Calculated properties

CoNi4Si4Ti3 (space group Pm, No. 6)
functional: PBEsol
heat of formation: -0.78 eV per atom